Calculated properties

Li/Hf co-doped rocksalt AlN with 8.33% Li and 16.7% Hf on the cation sites (0 GPa, Al36Hf8Li4N48 quasirandom supercell, single configuration) was studied in r²SCAN+rVV10, where its effective coordination number of Al equals 5.6, its mean bond distance of Al to its bonded neighbours equals 2.040 Å, its effective coordination number of Li equals 5.7, its mean bond distance of Li to its bonded neighbours equals 2.162 Å, its effective coordination number of Hf equals 5.8 and its mean bond distance of Hf to its bonded neighbours equals 2.131 Å.
Al-doped tetragonal (P42/nmc) ZrO2 with Al on 12.5% of cation sites and compensating vacancies on 3.12% of O sites (Zr28Al4O62 SQS supercell, one configuration, matched to the polar phase's (001) plane at +2% biaxial strain, own lowest-energy orientation) was studied in r²SCAN+rVV10 (remark: the tetragonal cell is distorted, and is tetragonal only on average), where its effective coordination number of Al equals 4.2, its mean bond distance of Al to its bonded neighbours equals 1.821 Å, its effective coordination number of Zr equals 6.2, its mean bond distance of Zr to its bonded neighbours equals 2.144 Å, its effective coordination number of O equals 2.9 and its mean bond distance of O to its bonded neighbours equals 2.089 Å.